First-principles data

[DFT (PBEsol)] Ni7Mo (Fm-3m), neutral molybdenum-on-nickel antisite (next to 12 Ni), 32-atom cell: electronic DOS in a window of about ±0.4 eV centered on the Fermi energy = 1.274 states/eV per atom, DOS spin polarization near EF = -7.22 %, maximum local spin moment = 0.357 Bohr magnetons
[MACE-MPA-0 (machine-learned potential)] Hf3ZrCN3 (Pm-3m), neutral O interstitial, 32-atom cell, from the pure elements: formation energy E_f = -0.21 eV
[DFT (r2SCAN)] La3PSe2(010) (C2/m), 12.7 Å film: surface energy = 1.26 J m-2
[DFT (PBEsol)] Ta3TiMg3N8 (R-3m), neutral tantalum-on-magnesium antisite, 30-atom cell, from the pure elements: formation energy E_f = -0.95 eV
[r²SCAN+SOC] Ti5Ru6Sb (Immm), (001) surface, 13.0 Å film: electronic DOS in a window of about ±0.2 eV centered on the Fermi energy = 0.590 states/eV per atom
[hybrid DFT (HSE06)] Ga4RhLaSi2 (P4/mmm): electronic DOS in a window of about ±0.4 eV centered on the Fermi energy = 0.283 states/eV per atom, shear modulus (VRH average) = 39.50 GPa, polycrystalline Young's modulus (Hill) = 104.8 GPa, C11 = 148.8 GPa, C12 = 70.55 GPa, C13 = 79.55 GPa
[DFT (r2SCAN)] Pd7Pt3 (P-1), substitutional copper impurity at the palladium site (site 1 of 4), 1 in 21: substitution energy = -0.30 eV
[DFT (r2SCAN)] Au2In6Sn (P-3m1), (10-10) surface, 4.0 Å film (remark: doubtful): electronic DOS in a window of about ±0.2 eV centered on the Fermi energy = 0.493 states/eV per atom
[r²SCAN+SOC] GaBPSb (Cm), substitutional sulfur impurity at the antimony site (site 3 of 3), 1 in 6: electronic DOS in a window of about ±0.4 eV centered on the Fermi energy = 0.144 states/eV per atom
[hybrid DFT (HSE06)] W2SrBaO8(100) (I-4m2), 3.9 Å film: theoretical smallest valence-to-conduction band gap at the same k-point = 6.211 eV
[DFT (PBEsol)] AlCo2Si (Fm-3m): electronic DOS in a window of about ±0.2 eV centered on the Fermi energy = 0.374 states/eV per atom, mean carrier speed at the Fermi energy = 4.799 10⁵ m/s, DOS spin polarization near EF = 33.72 %, shear modulus (VRH average) = 112.5 GPa, polycrystalline Young's modulus (Hill) = 288.4 GPa, C11 = 333.2 GPa
[DFT (r2SCAN)] Al5CuCo4 (P4/mmm), substitutional tin impurity at the aluminum site (site 1 of 3), 20% Sn: cell length a = 2.847 Å, lattice parameter c = 15.17 Å, average bond length at the dopant site (8 nearest neighbors) = 2.666 Å, relative change in volume per atom = 6.290 %